Simulation summary

chalcopyrite AgInSe2, As on the Se site (As_Se), site fraction 1/20 | HISS (remark: doubtful) | calculated largest gap near E_F 0.828 eV | calculated gap between the highest occupied and lowest unoccupied levels 0.828 eV | total spin moment m_s of the cell 1 Bohr magnetons; vs measured: undoped AgInSe2 (chalcopyrite, I-42d): band gap = 1.2 eV (direct)
Cd8S2Se5Te (Cm) | HSE06 | calculated largest gap near E_F 1.167 eV | calculated gap between the highest occupied and lowest unoccupied levels 1.167 eV
cotunnite-type SnCl2 (#62), Bi on the Sn site (Bi_Sn), 12.5% Bi-doped | HSE06@PBE | calculated largest gap near E_F 1.672 eV | calculated gap between the highest occupied and lowest unoccupied levels 1.399 eV | total spin moment m_s of the cell 1 Bohr magnetons | maximum local spin moment 0.298 Bohr magnetons; vs measured: undoped SnCl2 (Pnma): band gap = 3.9 eV
Hf2Pt3S7Se3, neutral Pt-on-Hf antisite defect (Pt_Hf) (next to 1 S and 5 Se) in a sheet, periodic cell with 30 atoms | r2SCAN | calculated largest gap near E_F 1.125 eV | calculated gap between the highest occupied and lowest unoccupied levels 1.125 eV
ordered Si0.5Ge0.3Sn0.2 (#44) | HISS | calculated largest gap near E_F 0.768 eV | calculated gap between the highest occupied and lowest unoccupied levels 0.768 eV
NaBaBO3 (C2/m) | r2SCAN | calculated largest gap near E_F 4.475 eV | calculated gap between the highest occupied and lowest unoccupied levels 4.475 eV
Y2CI2 (#166), Ge on the C site (Ge_C), site fraction 1/7 | mBEEF | calculated largest gap near E_F 0.885 eV | calculated gap between the highest occupied and lowest unoccupied levels 0.885 eV
Mg3VO4 (magnesium vanadium oxide) (#13) | PBEsol | calculated largest gap near E_F 1.065 eV | calculated gap between the highest occupied and lowest unoccupied levels 1.065 eV
CdZnGeO4 (#63), neutral O-site vacancy (V_O) (4-fold site), periodic cell with 28 atoms | HSE06 | calculated largest gap near E_F 2.245 eV | calculated gap between the highest occupied and lowest unoccupied levels 2.245 eV
YGaO3 (yttrium gallium oxide) (#15), neutral Ga-on-Y antisite defect (Ga_Y) (site 1 of 2), periodic cell with 40 atoms | r2SCAN | calculated largest gap near E_F 3.574 eV | calculated gap between the highest occupied and lowest unoccupied levels 3.574 eV
Zr3GeO8 (#121), Pt on the Ge site (Pt_Ge), site fraction 1/4 | HSE12 | calculated largest gap near E_F 4.088 eV | calculated gap between the highest occupied and lowest unoccupied levels 4.088 eV
ordered Hg0.5Zn0.5S (#6), neutral S interstitial (S_i), periodic cell with 24 atoms | HSE03 | calculated largest gap near E_F 1.207 eV | calculated gap between the highest occupied and lowest unoccupied levels 1.207 eV